Sr3CaZr4N8 [C2/m] by MACE-MPA-0 (machine-learned potential) (remark: doubtful: the cell and its end members may not have kept one structure) -> mixing enthalpy with respect to Imma CaZrN2 and Imma SrZrN2 32.98 meV per atom